When the gas-phase dissociative electron attachment e⁻ + Si(NH2)(NMe2) → Si(NH2) + NMe2⁻ is calculated with CCSD(T)//ωB97X-D3(BJ) (remark: not checked against measurements), the thermodynamic threshold energy at 0 K is 3.28 eV.